Relaxed structures from a DFT study of interstitial C near the interface of SiO2 on 4H-SiC(1-100)

They can include metastable forms and reference structures, such as a clean host or a free molecule. Learned potentials proposed many of the starting structures, and made any amorphous part.

A periodic cell (C81H4O69Si112, charge +1, net moment 1 μB), relaxed in r2SCAN:
266
Lattice="12.3112 0 0 0 10.0772 0 -0.1149 0.7693 25.09" pbc="T T T"
Si 7.529 5.209 0.177
Si 4.494 5.315 0.168
C 7.774 7.079 0.201
C 1.506 7.163 0.225
C 4.614 7.216 0.16
H 3.045 10.03 0.172
Si 1.483 5.288 0.303
Si 10.706 5.004 0.402
C 10.725 6.944 0.411
Si 9.983 2.594 0.453
Si 6.03 2.748 1.108
Si 3.062 2.794 1.115
C 6.019 4.615 1.052
Si 3.061 7.768 1.13
Si 6.165 7.803 1.06
C 9.213 9.668 1.139
Si 0.122 2.629 1.155
C 0.018 4.515 1.179
C 3.029 4.683 1.186
Si 9.219 7.746 1.211
Si 12.293 7.706 1.185
C 3.066 9.629 1.195
C 12.277 9.582 1.193
C 6.189 9.694 1.159
C 8.951 4.502 1.308
C 8.6 3.066 1.411
Si 1.531 0.172 2.05
Si 4.604 0.212 2.025
Si 7.702 0.256 2.049
C 10.895 2.024 2.011
C 1.609 2.067 2.031
C 4.565 2.11 2.008
Si 10.769 0.151 2.066
C 7.618 2.253 2.076
Si 6.083 5.257 2.895
C 3.053 7.152 2.919
C 6.148 7.151 2.853
Si 12.283 5.208 2.954
Si 3.034 5.266 2.95
Si 9.128 5.287 3.02
C 12.289 7.102 2.954
C 9.2 7.157 2.974
Si 1.519 2.717 3.817
Si 4.561 2.735 3.81
Si 10.726 2.72 3.78
C 1.506 4.604 3.843
C 4.57 4.623 3.813
C 10.707 4.609 3.797
Si 1.514 7.757 3.835
Si 4.596 7.776 3.791
Si 7.652 7.791 3.819
Si 10.755 7.756 3.849
C 1.505 9.645 3.828
C 10.738 9.643 3.839
C 4.596 9.664 3.805
C 7.668 9.689 3.817
Si 7.612 2.779 3.891
C 7.601 4.647 3.857
Si 3.048 0.201 4.709
Si 6.12 0.218 4.711
Si 9.203 0.215 4.724
Si 12.28 0.205 4.718
C 3.041 2.097 4.705
C 6.092 2.109 4.707
C 9.188 2.113 4.683
C 12.265 2.104 4.681
Si 1.498 5.242 5.623
Si 10.729 5.244 5.602
Si 4.574 5.252 5.598
Si 7.632 5.273 5.629
C 1.507 7.136 5.612
C 4.592 7.148 5.574
C 10.741 7.136 5.61
C 7.656 7.165 5.594
Si 3.033 2.726 6.482
Si 6.109 2.732 6.483
Si 9.202 2.734 6.487
Si 12.264 2.727 6.474
C 3.041 4.616 6.501
C 6.1 4.62 6.486
C 9.191 4.624 6.483
C 12.258 4.615 6.494
Si 3.051 7.762 6.493
Si 6.121 7.777 6.486
Si 9.202 7.774 6.496
Si 12.276 7.763 6.509
C 3.042 9.651 6.483
C 6.125 9.661 6.478
C 9.208 9.662 6.492
C 12.274 9.652 6.491
C 4.575 2.101 7.338
C 7.658 2.106 7.35
C 1.483 2.1 7.353
C 10.74 2.112 7.387
Si 1.498 10.283 7.38
Si 4.581 10.283 7.364
Si 7.666 10.289 7.375
Si 10.744 10.29 7.397
C 6.133 7.142 8.249
Si 3.043 5.244 8.294
Si 12.252 5.247 8.288
Si 6.106 5.25 8.256
Si 9.2 5.253 8.274
C 3.054 7.138 8.275
C 9.202 7.147 8.268
C 12.265 7.14 8.289
Si 1.474 2.718 9.133
Si 4.581 2.726 9.096
Si 7.656 2.731 9.13
C 7.646 4.618 9.103
C 4.588 9.638 9.126
C 7.673 9.657 9.144
Si 10.742 2.735 9.19
C 1.478 4.608 9.154
C 4.595 4.615 9.18
C 10.718 4.626 9.212
Si 1.505 7.763 9.162
Si 4.612 7.754 9.154
Si 7.666 7.772 9.159
Si 10.723 7.771 9.19
C 1.492 9.65 9.157
C 10.748 9.66 9.174
C 3.039 2.068 9.919
C 6.102 2.091 9.963
C 9.188 2.1 10.023
Si 3.05 10.247 10.017
Si 6.121 10.285 10.003
C -0.027 2.118 10.111
Si -0.032 10.291 10.092
Si 9.209 10.294 10.053
Si 1.473 5.254 10.929
Si 7.638 5.255 10.855
C 1.509 7.145 10.938
C 4.655 7.132 10.937
C 7.672 7.154 10.94
Si 4.636 5.239 10.997
Si 10.711 5.277 11.027
C 10.703 7.17 10.995
Si 3.024 2.718 11.622
Si 6.059 2.695 11.722
Si 9.202 2.703 11.802
C 3.022 4.606 11.755
C 9.114 4.58 11.78
Si 3.1 7.716 11.786
Si -0.04 7.782 11.819
Si 6.165 7.82 11.839
C 3.065 9.587 11.798
C 6.13 9.693 11.767
C 9.213 9.712 11.841
Si -0.025 2.772 11.938
C 6.199 4.568 11.865
C -0.055 4.667 11.935
Si 9.167 7.836 11.881
C -0.028 9.645 11.887
C 4.506 2.107 12.595
C 7.596 2.131 12.636
C 1.601 2.064 12.658
C 10.725 2.103 12.724
Si 1.56 10.237 12.7
Si 4.583 10.294 12.66
Si 7.641 10.343 12.683
Si 10.753 10.307 12.8
O 8.692 4.96 13.152
O 3.27 6.943 13.239
O 12.225 7.121 13.319
Si 7.15 4.463 13.532
Si 2.978 5.351 13.466
O 6.374 7.507 13.465
O 8.966 7.575 13.511
Si 0.067 5.523 13.627
H 10.654 2.495 13.749
O 7.301 2.85 13.89
O 2.113 2.54 13.957
Si 3.758 2.789 14.134
H 4.619 9.833 14.063
O 1.55 5.264 14.206
O 1.721 9.721 14.227
O 7.602 9.73 14.196
O 3.997 4.417 14.333
Si 7.648 8.099 14.343
O 10.813 9.829 14.367
O 11.365 5.098 14.809
O 6.648 5.137 14.873
O 4.199 2.08 15.491
Si 1.757 8.999 15.672
O 2.791 7.742 15.754
O 7.644 7.812 15.935
Si 11.183 9.404 15.893
O 0.232 8.514 15.959
Si 11.326 4.684 16.373
Si 6.108 5.165 16.393
O 11.012 3.096 16.459
O 5.081 6.419 16.459
O 9.954 8.663 16.607
O 11.512 0.611 16.799
Si 3.993 7.534 16.837
O 2.273 10.098 16.761
Si 4.195 2.841 16.922
O 5.484 3.787 16.964
O 2.952 3.866 17.082
O 0.445 4.934 17.133
O 10.12 5.451 17.108
O 4.624 9.036 17.101
Si 8.504 8.342 17.243
O 7.417 5.266 17.287
Si 11.696 2.03 17.466
O 0.934 2.424 17.709
Si 3.583 10.154 17.729
Si 1.53 3.928 17.823
O 4.163 1.579 17.943
Si 8.794 5.532 18.031
O 7.78 9.634 17.965
O 3.28 7.101 18.233
O 8.67 7.143 18.359
O 11.034 2.126 18.933
O 8.886 4.368 19.181
O 3.188 9.593 19.203
O 1.807 4.331 19.364
Si 8.022 10.193 19.498
Si 3.342 8.016 19.568
O 9.591 9.778 19.646
O 7.889 1.772 19.784
O 4.808 7.784 20.204
Si 8.559 3.228 20.319
O 11.71 8.146 20.321
Si 11.284 2.146 20.531
O 2.094 7.586 20.475
O 7.03 9.301 20.482
Si 10.691 9.353 20.742
Si 1.205 4.327 20.858
O 0.205 3.067 21.02
O 9.906 2.773 21.105
O 0.386 5.721 21.065
Si 0.616 7.327 21.052
Si 6.125 8.065 21.084
O 11.538 10.705 21.062
O 6.927 6.654 21.254
O 7.758 4.133 21.452
O 2.444 4.14 21.931
O 9.731 8.902 21.963
Si 7.787 5.605 22.148
O 9.242 6.35 22.334
O 0.61 7.893 22.56
O 5.569 8.36 22.575
Si 9.426 7.798 23.064
O 2.973 8.884 23.073
Si 2.745 4.51 23.471
Si 1.446 8.748 23.619
Si 4.493 8.931 23.608
O 7.319 5.449 23.726
O 4.077 5.45 23.748
O 0.887 10.29 23.687
O 7.617 0.78 23.828
O 4.931 10.516 23.753
O 1.442 5.392 23.904
O 8.073 8.229 23.918
O 10.594 10.617 23.896
H 10.531 5.447 24.051
O 10.694 7.919 24.07
O 9.321 2.585 24.262
Si 9.115 0.971 24.449
Si 6.171 1.112 24.542
Si 12.046 0.928 24.558
O 2.891 3.269 24.56
O 6.03 2.738 24.747
O -0.099 2.579 24.76

A periodic cell (C81H4O69Si112, charge +2), relaxed in r2SCAN:
266
Lattice="12.3112 0 0 0 10.0772 0 -0.1149 0.7693 25.09" pbc="T T T"
C 4.699 7.159 0.145
Si 4.394 5.276 0.154
C 1.559 7.191 0.24
H 3.094 10.028 0.174
Si 1.474 5.305 0.335
C 7.986 6.925 0.337
Si 10.85 5.217 0.373
C 8.307 5.478 0.428
C 10.808 7.08 0.355
C 5.934 4.455 0.924
Si 3.031 2.769 1.133
Si 3.111 7.769 1.143
Si 6.069 2.589 1.163
Si 0.015 2.671 1.177
Si 9.201 2.746 1.246
C 0.005 4.557 1.23
C 3.002 4.668 1.214
C 9.184 4.688 1.247
Si 6.211 7.715 1.15
Si 0.045 7.808 1.168
C 3.09 9.628 1.197
C 6.246 9.604 1.161
C 9.253 9.71 1.193
C 12.286 9.68 1.199
Si 9.357 7.847 1.279
Si 4.629 0.163 2.044
C 4.553 2.058 2.023
Si 1.547 0.209 2.061
Si 7.716 0.201 2.113
Si 10.783 0.236 2.121
C 1.55 2.099 2.051
C 7.65 2.115 2.074
C 10.759 2.14 2.08
Si 6.152 5.214 2.886
C 0.006 7.135 2.932
C 3.097 7.145 2.924
C 6.183 7.1 2.898
Si 0.011 5.236 2.999
Si 3.069 5.259 2.973
Si 9.265 5.293 3.04
C 9.26 7.17 2.996
Si 1.548 2.723 3.843
Si 4.601 2.702 3.821
C 4.628 4.594 3.787
C 7.69 4.611 3.794
Si 1.552 7.767 3.839
Si 4.627 7.751 3.825
C 4.64 9.636 3.818
C 1.543 9.652 3.83
Si 7.686 2.719 3.857
Si 10.777 2.735 3.871
C 1.548 4.614 3.866
C 10.783 4.622 3.873
Si 7.703 7.764 3.858
Si 10.81 7.78 3.881
C 7.707 9.647 3.86
C 10.784 9.663 3.867
Si 0.017 0.211 4.75
Si 3.086 0.193 4.722
Si 6.161 0.199 4.734
C 0.006 2.105 4.725
C 3.078 2.09 4.713
C 6.147 2.093 4.701
C 9.233 2.103 4.729
Si 9.245 0.206 4.761
Si 1.542 5.243 5.648
Si 4.627 5.233 5.599
Si 7.69 5.246 5.618
C 1.546 7.137 5.613
C 4.632 7.127 5.589
C 7.705 7.135 5.609
C 10.79 7.142 5.632
Si 10.784 5.251 5.653
Si 0 2.726 6.514
Si 3.078 2.717 6.496
Si 6.158 2.715 6.486
Si 9.241 2.725 6.52
C -0.002 4.614 6.527
C 3.092 4.607 6.5
C 6.155 4.602 6.472
C 9.236 4.615 6.497
Si 0.012 7.765 6.532
Si 3.091 7.754 6.506
Si 6.165 7.759 6.5
Si 9.247 7.765 6.519
C 3.085 9.642 6.49
C 6.166 9.645 6.492
C 0.008 9.651 6.511
C 9.248 9.651 6.515
C 4.623 2.09 7.341
C 1.533 2.094 7.372
C 7.696 2.095 7.369
C 10.782 2.106 7.408
Si 1.545 10.278 7.398
Si 4.624 10.273 7.378
Si 7.704 10.279 7.395
Si 10.786 10.285 7.417
Si -0.013 5.243 8.316
Si 3.091 5.236 8.302
Si 6.155 5.238 8.259
Si 9.238 5.245 8.293
C -0.001 7.135 8.304
C 3.093 7.129 8.28
C 6.176 7.129 8.255
C 9.244 7.137 8.28
Si 4.627 2.717 9.105
C 7.686 4.609 9.116
C 4.63 9.628 9.133
Si 1.522 2.712 9.151
Si 7.694 2.722 9.151
Si 10.782 2.729 9.21
C 1.53 4.601 9.161
C 4.642 4.606 9.179
C 10.757 4.62 9.226
Si 4.653 7.745 9.16
Si 1.549 7.758 9.178
Si 7.707 7.763 9.169
Si 10.765 7.765 9.203
C 1.538 9.643 9.166
C 7.71 9.648 9.156
C 10.787 9.653 9.183
C 3.087 2.061 9.93
C 6.141 2.083 9.98
C 9.226 2.096 10.04
Si 3.096 10.241 10.027
Si 6.16 10.277 10.018
C 0.017 2.109 10.115
Si 0.008 10.283 10.095
Si 9.246 10.29 10.064
Si 1.523 5.247 10.934
Si 7.675 5.248 10.873
C 1.552 7.138 10.948
C 4.694 7.124 10.935
C 7.711 7.146 10.941
Si 4.68 5.232 11.003
Si 10.748 5.272 11.042
C 10.744 7.163 10.999
Si 3.07 2.713 11.635
Si 6.095 2.686 11.744
Si 9.237 2.7 11.823
C 3.07 4.6 11.76
C 9.148 4.577 11.805
Si 3.144 7.711 11.792
Si -0.001 7.773 11.828
Si 6.202 7.811 11.836
C 3.107 9.581 11.801
C 6.167 9.685 11.779
C 9.248 9.706 11.843
Si 0.016 2.766 11.938
C 6.234 4.561 11.879
C -0.006 4.658 11.92
Si 9.208 7.83 11.878
C 0.009 9.636 11.878
C 4.543 2.099 12.62
C 1.638 2.062 12.654
C 7.632 2.124 12.658
C 10.767 2.098 12.725
Si 1.593 10.236 12.682
Si 4.619 10.285 12.675
Si 7.678 10.334 12.696
Si 10.791 10.303 12.787
O 8.714 4.952 13.176
O 3.328 6.938 13.242
O -0.058 7.1 13.323
Si 3.027 5.349 13.471
O 6.409 7.477 13.454
O 9.009 7.557 13.501
Si 7.17 4.458 13.558
Si 0.118 5.498 13.605
H 10.704 2.481 13.754
O 7.327 2.842 13.909
O 2.137 2.53 13.959
H 4.65 9.818 14.077
Si 3.78 2.78 14.157
O 1.596 5.267 14.202
O 1.728 9.714 14.2
O 7.638 9.701 14.2
Si 7.684 8.069 14.324
O 10.845 9.816 14.345
O 4.027 4.408 14.351
O 11.411 4.982 14.737
O 6.643 5.122 14.9
O 4.179 2.088 15.535
Si 1.767 9.006 15.643
O 2.817 7.766 15.722
O 7.674 7.747 15.904
O 0.253 8.504 15.947
Si 11.21 9.399 15.868
Si 11.315 4.663 16.317
Si 6.081 5.167 16.415
O 10.953 3.097 16.523
O 5.057 6.424 16.51
O 9.975 8.665 16.569
O 2.268 10.137 16.701
O 11.532 0.613 16.763
O 10.086 5.52 16.899
Si 3.955 7.535 16.861
Si 4.163 2.851 16.965
O 5.455 3.795 17
O 0.411 4.935 17.111
O 2.925 3.878 17.156
Si 8.531 8.321 17.186
O 4.578 9.028 17.195
O 7.381 5.274 17.328
Si 11.671 2.01 17.482
O 0.895 2.435 17.738
Si 3.516 10.173 17.738
Si 1.477 3.943 17.846
O 7.765 9.614 17.847
Si 8.832 5.546 17.91
O 4.126 1.582 17.984
O 3.134 7.101 18.204
O 8.724 7.139 18.314
O 11.008 2.003 18.954
O 9.072 4.33 18.985
O 2.979 9.618 19.172
O 1.67 4.36 19.401
Si 7.932 10.221 19.356
O 7.85 1.805 19.54
Si 3.134 8.041 19.522
O 9.465 9.757 19.648
Si 8.557 3.22 20.071
O 4.602 7.853 20.168
O 6.831 9.436 20.319
O 1.891 7.6 20.433
O 11.495 8.089 20.495
Si 11.179 2.09 20.556
O 6.89 6.789 20.845
Si 10.482 9.33 20.812
Si 1.071 4.304 20.891
Si 5.99 8.157 20.896
O 9.778 2.755 21.04
O 7.645 4.192 21.046
O 0.087 3.027 21.055
Si 0.475 7.309 21.129
O 0.264 5.699 21.165
O 11.351 10.662 21.161
Si 7.582 5.644 21.726
O 2.316 4.098 21.959
O 9.409 8.893 21.966
O 8.943 6.308 22.383
O 5.554 8.29 22.463
O 0.596 7.888 22.637
O 6.632 5.311 23.068
Si 9.178 7.782 23.075
O 2.991 8.918 23.108
Si 2.633 4.48 23.483
Si 1.454 8.792 23.635
Si 4.545 8.875 23.564
O 3.938 5.475 23.73
O 0.829 10.316 23.7
O 5.042 10.435 23.718
O 7.725 0.869 23.864
O 10.548 0.917 23.911
O 1.353 5.372 23.957
O 7.82 8.038 24.026
O 10.468 8.085 24.03
H 10.642 5.488 24.082
Si 6.238 1.046 24.543
Si 12.05 1.074 24.567
Si 9.126 1.258 24.605
O 2.865 3.259 24.576
Si 6.901 5.427 24.598
O 6.012 2.667 24.749
O -0.055 2.697 24.777
O 9.063 2.903 24.814

A periodic cell (C81H4O69Si112, charge +2), relaxed in r2SCAN:
266
Lattice="12.3112 0 0 0 10.0772 0 -0.1149 0.7693 25.09" pbc="T T T"
Si 7.332 5.277 0.064
C 4.626 7.196 0.145
Si 4.494 5.287 0.165
C 7.765 7.095 0.182
C 1.531 7.185 0.225
H 3.061 10.034 0.166
Si 1.589 5.304 0.313
C 10.79 7.029 0.308
C 9.722 4.283 0.541
Si 0.045 2.632 1.131
Si 6.105 2.678 1.116
Si 3.06 2.772 1.115
C 0.084 4.529 1.149
C 6.011 4.568 1.065
Si 3.081 7.777 1.13
Si 6.147 7.798 1.078
Si 9.261 2.459 1.167
C 3.07 4.668 1.205
Si 9.251 7.713 1.202
Si 0.016 7.77 1.163
C 3.068 9.638 1.191
C 9.222 9.611 1.155
C 12.266 9.638 1.165
C 6.185 9.67 1.15
C 8.798 4.775 1.257
Si 1.527 0.193 2.041
Si 4.606 0.208 2.03
C 1.561 2.083 2.023
C 4.582 2.101 2.003
C 7.68 2.117 2.046
Si 10.765 0.145 2.084
Si 7.688 0.17 2.081
C 10.798 2.06 2.057
Si 6.087 5.231 2.903
Si 12.29 5.217 2.928
C 3.064 7.144 2.913
C 6.154 7.126 2.855
C 12.291 7.11 2.918
Si 3.051 5.258 2.964
C 9.212 7.129 2.965
Si 9.138 5.289 3.122
Si 1.524 2.711 3.816
Si 4.58 2.713 3.807
Si 7.667 2.705 3.846
Si 10.749 2.697 3.839
C 1.505 4.602 3.83
C 4.582 4.605 3.818
C 7.611 4.595 3.846
C 10.721 4.591 3.787
Si 1.524 7.753 3.827
Si 4.6 7.762 3.801
Si 7.651 7.759 3.833
C 1.51 9.639 3.814
C 4.605 9.647 3.803
C 7.679 9.64 3.838
C 10.749 9.626 3.844
Si 10.776 7.745 3.851
Si -0.016 0.19 4.729
Si 3.055 0.19 4.708
Si 6.127 0.195 4.719
Si 9.216 0.185 4.743
C -0.023 2.089 4.699
C 3.052 2.087 4.695
C 6.124 2.086 4.685
C 9.212 2.084 4.712
Si 1.505 5.232 5.621
Si 4.583 5.234 5.606
Si 7.64 5.236 5.643
Si 10.743 5.232 5.619
C 1.513 7.126 5.6
C 4.6 7.13 5.575
C 7.667 7.127 5.593
C 10.752 7.12 5.606
Si 3.044 2.711 6.481
Si 6.126 2.707 6.475
Si 9.214 2.709 6.507
Si 12.279 2.71 6.493
C 3.047 4.601 6.495
C 6.109 4.595 6.484
C 9.204 4.601 6.484
C 12.269 4.599 6.493
Si -0.023 7.749 6.514
Si 3.058 7.749 6.494
Si 6.13 7.755 6.491
Si 9.211 7.752 6.504
C -0.027 9.637 6.494
C 3.049 9.637 6.477
C 6.135 9.64 6.48
C 9.218 9.638 6.5
C 4.589 2.083 7.328
C 1.498 2.085 7.357
C 7.668 2.086 7.355
C 10.753 2.094 7.396
Si 1.51 10.268 7.387
Si 4.589 10.265 7.367
Si 7.674 10.27 7.384
Si 10.755 10.272 7.408
C 6.143 7.123 8.248
Si 3.05 5.229 8.296
Si 6.116 5.231 8.261
Si 9.209 5.235 8.284
Si 12.261 5.232 8.296
C -0.037 7.125 8.288
C 3.06 7.123 8.27
C 9.212 7.127 8.268
Si 1.487 2.703 9.141
Si 4.592 2.71 9.095
Si 7.664 2.713 9.138
C 7.655 4.601 9.104
C 4.596 9.622 9.125
C 7.681 9.639 9.147
Si 10.753 2.719 9.201
C 1.487 4.593 9.153
C 4.602 4.599 9.175
C 10.728 4.611 9.215
Si 1.514 7.749 9.166
Si 4.619 7.738 9.155
Si 7.675 7.755 9.164
Si 10.732 7.755 9.196
C 1.502 9.635 9.158
C 10.757 9.644 9.178
C 3.051 2.053 9.919
C 6.11 2.076 9.965
C 9.197 2.086 10.027
Si 3.06 10.233 10.022
Si 6.128 10.27 10.007
C -0.015 2.103 10.114
Si -0.022 10.277 10.097
Si 9.217 10.28 10.059
Si 1.482 5.241 10.933
Si 7.645 5.241 10.861
C 1.517 7.132 10.937
C 4.662 7.118 10.933
C 7.68 7.139 10.939
Si 4.644 5.225 11
Si 10.719 5.264 11.035
C 10.712 7.156 10.997
Si 3.035 2.704 11.626
Si 6.065 2.681 11.728
Si 9.209 2.691 11.809
C 3.031 4.592 11.754
C 9.121 4.567 11.784
Si 3.109 7.703 11.788
Si -0.031 7.771 11.821
Si 6.171 7.806 11.838
C 3.073 9.573 11.8
C 6.137 9.679 11.768
C 9.22 9.699 11.843
Si -0.016 2.76 11.943
C 6.205 4.555 11.866
C -0.046 4.655 11.935
Si 9.175 7.823 11.885
C -0.02 9.632 11.887
C 4.514 2.093 12.599
C 7.603 2.119 12.64
C 1.61 2.052 12.659
C 10.734 2.092 12.725
Si 1.567 10.225 12.701
Si 4.591 10.28 12.665
Si 7.647 10.331 12.685
Si 10.761 10.297 12.802
O 8.696 4.948 13.154
O 3.281 6.93 13.238
O 12.236 7.11 13.32
Si 7.154 4.452 13.539
Si 2.988 5.338 13.469
O 6.378 7.489 13.461
O 8.97 7.561 13.511
Si 0.077 5.512 13.628
H 10.664 2.483 13.751
O 7.305 2.837 13.892
O 2.12 2.528 13.956
Si 3.765 2.775 14.14
H 4.626 9.816 14.067
O 1.559 5.251 14.206
O 1.721 9.711 14.227
O 7.605 9.715 14.195
O 4.006 4.404 14.334
Si 7.649 8.085 14.341
O 10.82 9.828 14.368
O 11.368 5.087 14.801
O 6.65 5.127 14.88
O 4.198 2.071 15.5
Si 1.753 8.995 15.674
O 2.785 7.736 15.751
O 7.637 7.799 15.931
Si 11.18 9.409 15.898
O 0.227 8.517 15.967
Si 11.322 4.688 16.369
Si 6.103 5.159 16.399
O 10.998 3.103 16.468
O 5.068 6.407 16.467
O 9.944 8.67 16.597
O 11.498 0.614 16.811
Si 3.979 7.522 16.84
O 2.271 10.097 16.759
Si 4.194 2.834 16.93
O 5.485 3.779 16.971
O 2.952 3.86 17.094
O 0.441 4.936 17.129
O 10.117 5.473 17.09
O 4.615 9.021 17.116
Si 8.493 8.354 17.229
O 7.409 5.27 17.298
Si 11.686 2.037 17.47
O 0.925 2.426 17.712
Si 3.577 10.15 17.73
Si 1.523 3.929 17.821
O 7.758 9.652 17.932
O 4.163 1.571 17.951
Si 8.795 5.554 18.016
O 3.244 7.092 18.23
O 8.664 7.162 18.355
O 11.028 2.144 18.942
O 8.909 4.399 19.177
O 3.169 9.592 19.205
O 1.785 4.337 19.367
Si 8.007 10.23 19.453
Si 3.316 8.014 19.558
O 9.58 9.807 19.586
O 7.89 1.808 19.756
O 4.795 7.774 20.175
Si 8.567 3.254 20.298
O 11.668 8.141 20.363
O 6.996 9.357 20.444
Si 11.271 2.155 20.538
O 2.071 7.6 20.486
Si 10.648 9.372 20.707
Si 1.195 4.323 20.86
O 0.195 3.065 21.043
Si 6.115 8.101 21.029
O 9.895 2.79 21.115
O 0.379 5.72 21.095
Si 0.597 7.329 21.067
O 11.505 10.706 21.062
O 6.997 6.731 21.193
O 7.774 4.178 21.438
O 2.443 4.127 21.93
O 9.605 8.948 21.884
Si 7.774 5.651 22.111
O 9.221 6.376 22.485
O 5.546 8.342 22.533
O 0.601 7.88 22.589
Si 9.341 7.908 23.041
O 2.96 8.925 23.078
Si 2.775 4.486 23.459
O 7.161 5.5 23.649
Si 1.433 8.782 23.612
Si 4.493 8.922 23.581
H 11.355 5.742 23.65
O 0.816 10.303 23.672
O 4.946 10.496 23.738
O 7.633 0.818 23.819
O 10.526 0.836 23.849
O 4.117 5.412 23.751
O 1.523 5.43 23.91
O 7.976 8.265 23.911
O 10.603 8.24 24.017
Si 12.012 1.028 24.526
Si 6.173 1.104 24.526
Si 9.076 1.083 24.527
O 2.889 3.256 24.561
O -0.087 2.655 24.737
O 6.001 2.721 24.727
O 9.046 2.709 24.743
Si 11.082 6 25.061
